First-principles data

formula, system, functional, remark, adsorption energy (negative if bound) [eV]
"SiMe3Cl adsorbed on fluorinated monoclinic HfO2(001), with 7.6 bridging F per nm²", "coverage 0.95 per nm², intact", rev-vdW-DF2//r2SCAN+rVV10, "not checked against measurements; one of several forms of this termination; the surface is metastable, as it has a lower form; at best metastable, as a reacted form is lower in r2SCAN+rVV10", -0.68